Simulation summary

| crystal | case | theory | remark | average ion-clamped dielectric constant ε∞ |
|---|---|---|---|---|
| tetragonal P42/nmc phase of Hf0.5Zr0.5O2 with La (6.25% of cation sites) and Ti (3.12% of cation sites), charge-balanced by vacancies on 1.56% of the O sublattice | stress-free, one quasi-random Zr15Hf14La2TiO63 cell | hybrid DFT (HSE06) | not checked against measurements; the tetragonal cell is distorted, and is tetragonal only on average | 4.55 |
| polar Pca2₁ ZrO2 with cation-site fractions of 6.25% Y and 6.25% Nb | stress-free, one quasi-random Zr28Y2Nb2O64 cell | DFT (LDA) | not checked against measurements | 5.55 |
| Zr:HfO2, tetragonal P42/nmc, 25% cation-site substitution, dopants ordered into adjacent cation planes in turn perpendicular to the polar-phase b axis | stress-free, Hf24Zr8O64 cell | DFT (LDA) | not checked against measurements | 5.32 |
| yttrium-doped monoclinic HfO2 (P21/c) with a dopant cation fraction of 6.25%, compensating oxygen vacancies at a site fraction of 1.56% and the dopants filling neighboring cation planes one by one along the polar phase's c direction | stress-free, Hf30Y2O63 cell | DFT (LDA) | not checked against measurements | 4.90 |
| tetragonal (P42/nmc) Hf0.5Zr0.5O2 with Si on 12.5% of the cation sites | stress-free, one quasi-random Hf14Zr14Si4O64 cell | DFT (LDA) | not checked against measurements; the tetragonal cell is distorted, and is tetragonal only on average; the cell is held, and may deform if free | 5.10 |
| HfO2 in the monoclinic P21/c phase with cation-site fractions of 6.25% Y and 6.25% Gd and a compensating O-site vacancy fraction of 3.12% | stress-free, one quasi-random Hf28Y2Gd2O62 cell | r²SCAN+rVV10 | not checked against measurements | 4.47 |
| tetragonal (P42/nmc) Hf0.5Zr0.5O2 with Eu on 6.25% of the cation sites and compensating vacancies on 1.56% of the O sites | stress-free, one quasi-random Hf15Zr15Eu2O63 cell | hybrid DFT (HSE06) | not checked against measurements; the tetragonal cell is distorted, and is tetragonal only on average | 4.53 |
| polar orthorhombic ZrO2 whose cation sites are 3.12% Gd and 3.12% Ga, with 1.56% of the O sites vacant to compensate | stress-free, one quasi-random Zr30GdGaO63 cell | DFT (r2SCAN) | not checked against measurements | 4.97 |
| monoclinic (P21/c) HfO2 with Sc on 12.5% of the cation sites and F on 6.25% of the anion sites | stress-free, one quasi-random Hf28Sc4O60F4 cell | DFT (LDA) | not checked against measurements | 4.83 |
| HfO2 in the monoclinic P21/c phase with Si on 6.25% of cation sites, the dopants occupying adjacent cation planes in turn, planes perpendicular to the polar-phase b axis | stress-free, Hf30Si2O64 cell | DFT (LDA) | not checked against measurements | 4.89 |
| ZrO2 in the tetragonal P42/nmc structure with Er replacing 12.5% of the cations, charge-balanced by vacancies on 3.12% of the O sites | stress-free, one quasi-random Zr28Er4O62 cell | DFT (r2SCAN) | not checked against measurements | 4.94 |
| ZrO2 in the tetragonal P42/nmc structure with Er replacing 6.25% of the cations, charge-balanced by vacancies on 1.56% of the O sites | clamped to the polar phase's (001) plane at 0% biaxial strain, in its own lowest orientation, one quasi-random Zr30Er2O63 cell | r²SCAN+rVV10 | not checked against measurements | 5.01 |
| tetragonal P42/nmc phase of ZrO2 with Mo substituting on 6.25% of the cation sublattice, charge-balanced by vacancies on 3.12% of the cation sites | stress-free, one quasi-random Zr29Mo2O64 cell | DFT (LDA) | not checked against measurements | 5.69 |
| Sc-doped polar orthorhombic Hf0.5Zr0.5O2 (Pca2₁) with Sc on 12.5% of cation sites and charge-compensating vacancies on 3.12% of O sites | stress-free, one quasi-random Hf14Zr14Sc4O62 cell | DFT-PBEsol | not checked against measurements | 5.23 |
| polar orthorhombic (Pca21) HfO2 with Fe on 6.25% of the cation sites and compensating vacancies on 1.56% of the O sites | stress-free, one quasi-random Hf30Fe2O63 cell | DFT (LDA) | not checked against measurements | 5.36 |
| Hf0.5Zr0.5O2 in the tetragonal P42/nmc structure with Bi replacing 12.5% of the cations, charge-balanced by vacancies on 3.12% of the O sites | stress-free, one quasi-random Hf14Zr14Bi4O62 cell | DFT (r2SCAN) | not checked against measurements; the tetragonal cell is distorted, and is tetragonal only on average | 5.09 |
| Yb-doped polar orthorhombic Hf0.5Zr0.5O2 (Pca2₁) with Yb on 18.8% of cation sites and charge-compensating vacancies on 4.69% of O sites | stress-free, one quasi-random Hf13Zr13Yb6O61 cell | DFT (r2SCAN) | not checked against measurements; the polar phase is strongly distorted | 4.64 |
| tetragonal (P42/nmc) Hf0.5Zr0.5O2 doped with Sn on 6.25% of the cation sites, plus uncompensated vacancies on 1.56% of the O sites | stress-free, one quasi-random Hf15Zr15Sn2O63 cell | r²SCAN+rVV10 | not checked against measurements | 4.98 |
| polar orthorhombic Hf0.5Zr0.5O2 whose cation sites are 6.25% Al and 3.12% Ce, with 1.56% of the O sites vacant to compensate | stress-free, one quasi-random Zr15Hf14Al2CeO63 cell | DFT (r2SCAN) | not checked against measurements | 4.87 |
| m-HfO2 (space group P21/c) with substitutional Al at 6.25% of cation sites and F at 3.12% of anion sites | stress-free, one quasi-random Hf30Al2O62F2 cell | DFT (LDA) | not checked against measurements | 4.83 |
| (Al, V)-codoped t-HfO2 (P42/nmc) with dopants on 6.25% and 6.25% of cation sites, respectively | stress-free, one quasi-random Hf28Al2V2O64 cell | hybrid DFT (HSE06) | not checked against measurements; the tetragonal cell is distorted, and is tetragonal only on average | 4.41 |
| Hf0.5Zr0.5O2 in the tetragonal P42/nmc structure with Be replacing 3.12% of the cations, charge-balanced by vacancies on 1.56% of the O sites | clamped to the polar phase's (001) plane at -2% biaxial strain, in its own lowest orientation, one quasi-random Zr16Hf15BeO63 cell | DFT-PBEsol | not checked against measurements | 5.30 |
| m-Hf0.5Zr0.5O2 (space group P21/c) with substitutional Y at 6.25% of cation sites and F at 3.12% of anion sites | stress-free, one quasi-random Hf15Zr15Y2O62F2 cell | DFT-PBEsol | not checked against measurements | 4.99 |
| polar orthorhombic (Pca21) ZrO2 with Al on 6.25% of the cation sites and Ta on 6.25% of the cation sites | stress-free, one quasi-random Zr28Al2Ta2O64 cell | DFT (r2SCAN) | not checked against measurements | 4.97 |